First-principles data

formula & system & functional & remark & harmonic wavenumber [cm-1] \\
\hline
adsorbate-free Mo(110) & band of the up-and-down vibration of H bonded to three Mo (mixed with the in-plane vibration of H bonded to three Mo; the lower in wavenumber of 2 such; one mode per cell) at the reacting site before the step SiH2* → SiH* + H* (earlier: SiH4 dissociates at its bond to H, then the fragment gives H to the face), 1.1 nm² surface cell & rev-vdW-DF2 & such values missed their lab check in r2SCAN+rVV10 & 1112 \\